Simulation summary

KRbIn2As2O [Cm, No. 8] | HSE06 hybrid DFT | mean distance from Rb to its 2 nearest neighbours 3.160 Å | mean distance from K to its 2 nearest neighbours 2.944 Å